Simulation summary

RbCoBiCl₆ in P312, no. 149 (AFM, alternating (101̄1) planes) was studied in r2SCAN meta-GGA, where its maximum local spin moment equals 2.643 μ_B and its energy difference ΔE relative to the calculation started from ferromagnetic (FM) order equals -415.9 meV per Co atom.

Within r2SCAN meta-GGA, Sc₅In₃ in P4/mmm, no. 123 (remark: doubtful: it includes the strain energy of another functional's geometry) is found to have a formation energy per atom of -0.42 eV/atom.

Within PET-OMAD-S (machine-learned potential), Ca₃YPt₄ in I4/mmm, no. 139 is found to have a G_Hill of 30.42 GPa, an isotropic Young's modulus in the Voigt–Reuss–Hill (VRH) scheme of 81.43 GPa, an elastic constant C11 of 133.4 GPa, an elastic constant C12 of 48.30 GPa, an elastic constant C13 of 70.64 GPa and an elastic constant C33 of 109.6 GPa.

Within r²SCAN+rVV10, Mn3As2O8 in P-1 (remark: not the ground state) is found to have a magnetic moment per atom of 1.15 μB per atom.

PbSnSeTe in Amm2, no. 38 was studied in r²SCAN+rVV10, where its formation energy per atom equals -0.45 eV/atom.

ordered Cd₀.₅Zn₀.₅Se₀.₇₅Te₀.₂₅ in C2, no. 5 (-0.5% biaxial strain parallel to (001)) was studied in evGW0@r²SCAN, where its calculated bandgap energy equals 1.85 eV.

Ba₅Mg in P4/mmm, no. 123 was studied in r²SCAN+SOC, where its formation energy per atom equals 0.01 eV/atom.

TiPt₂Al₅ in I4/mmm, no. 139 (uniaxially strained by +1.2% along [100]) was studied in HSE06 hybrid DFT, where its volume per atom equals 15.2 A^3/atom.

BaRh3Zn2 in P6/mmm (-2.4% biaxial strain in the (0001) plane) was studied in r2SCAN meta-GGA, where its a-axis length equals 5.489 Å, its c-axis lattice parameter equals 4.030 Å, its density equals 9.110 g/cm3, its average nearest-neighbor distance equals 2.664 Å, its smallest first-neighbour distance of barium equals 3.169 Å and its longest Ba bond length in the first coordination shell equals 3.405 Å.

Within PBEsol0, β-WO₃ in Pbcn, no. 60 (uniaxially strained by +1.2% along [001]) is found to have a calculated minimum direct energy gap of 3.419 eV. Experiment gives unstrained WO3 (P21/c) a smallest direct gap of 3.5 eV (direct optical gap, photoelectrochemical).

PdNiInSb in P4mm, no. 99 was studied in SevenNet-0 (machine-learned potential), where its elastic constant C11 equals 92.35 GPa, its elastic constant C12 equals 98.31 GPa, its elastic constant C13 equals 72.02 GPa, its elastic constant C33 equals 143.4 GPa and its elastic constant C44 equals -50.94 GPa.

Within PET-OMAD-S (machine-learned potential), ZrCd₂Sb in I4̄m2, no. 119 is found to have a compression modulus of 86 GPa.

Within AM05, Cu₂BiSbS₂Cl₄ in Amm2, no. 38 is found to have a CBM effective mass of 0.43 m₀.

Within DFT (PBEsol), ordered LaTiHf₀.₅Zr₀.₅Pt₂ in C222, no. 21 is found to have a calculated bandgap energy of 0.00 eV.

Within HSE06+D3, C6Cl6 in P21/c (+0.5% biaxial strain in the (100) plane) is found to have a calculated bandgap energy of 4.64 eV.

Within PET-OMat-S (machine-learned potential), Cd₂HgS₂Te in Cm, no. 8 (P = 1 GPa) is found to have a volume per atom of 28.9 A^3/atom.

CClN in I4mm, no. 107 (P = 4.5 GPa) was studied in HSE06+D3 (remark: doubtful: two programs disagree under rVV10), where its CBM effective mass equals 1.03 m₀.

Within r²SCAN+rVV10, La4InGa3O12 in P-1 is found to have a volume per atom of 12.3 A^3/atom.

Within rev-vdW-DF2, NbMoSeTe₃ in P6̄m2, no. 187 is found to have a density of states N(E) averaged over approximately E_F ± 0.4 eV of 0.542 states/eV per atom.

Within r2SCAN meta-GGA, TaMo₃O₈ in R3̄, no. 148 (remark: doubtful: the result may have an error that comes from the set-up or the analysis) is found to have a maximum local spin moment of 1.565 μ_B.

Ti₂RuRh₅ in I4/mmm, no. 139 was studied in PET-OMAD-S (machine-learned potential), where its formation energy per atom equals -0.57 eV/atom.

Within HSE03, A15 V₃Co (uniaxially strained by +2% along [110]) is found to have a strain energy of 4.248 meV/atom and a uniaxial stress σ (positive in tension) of 5.655 GPa.

V₆RuCo in Pm3̄, no. 200 was studied in vdW-DF-C09, where its density of states N(E) averaged over approximately E_F ± 0.2 eV equals 0.862 states/eV per atom.

Within MACE-MPA-0 (machine-learned potential), Ag₇AuIn₂Sb in Cm, no. 8 is found to have a volume per atom of 19.5 A^3/atom.

Within DFT (PBEsol), Co₂AgCu in P4mm, no. 99 is found to have a wavenumber of the lowest-lying optical phonon at the Brillouin zone centre (negative if imaginary) of 106.2 cm⁻¹.

Within r2SCAN meta-GGA, 211 MAX phase Nb₂AlC is found to have a volume per atom of 14.5 A^3/atom.

BaNiF₆ in R3̄m, no. 166 was studied in WC (remark: doubtful: it includes the strain energy of another functional's geometry), where its formation energy per atom equals -2.44 eV/atom.

Within DFT-LDA, Fr2NiH4 in I4/mmm is found to have a CBM effective mass of 0.51 m₀.

Ti12CO3N2 in Cmm2 (at 5 GPa) was studied in r2SCAN meta-GGA, where its a-axis length equals 6.942 Å, its b-axis length equals 6.950 Å, its c-axis lattice parameter equals 9.008 Å, its density equals 5.062 g/cm3, its average nearest-neighbor distance equals 2.045 Å and its smallest first-neighbour distance of titanium equals 2.022 Å.

Fe₁₄CoCd in Cmmm, no. 65 (+2.4% biaxial strain parallel to (001)) was studied in r2SCAN meta-GGA (remark: doubtful), where its strain energy equals 12.36 meV/atom.

Within DFT (PBEsol), Li₃N in P6/mmm, no. 191 ((0001) biaxial strain, ε_∥ = +2.4%, ε_⊥ = 0) is found to have a CBM effective mass of 0.30 m₀.

Within DFT-LDA, Mo₄AuGeC₂ in P6̄m2, no. 187 (uniaxially strained by -2.4% along [112̄0]) is found to have a density of states N(E) averaged over approximately E_F ± 0.2 eV of 0.582 states/eV per atom.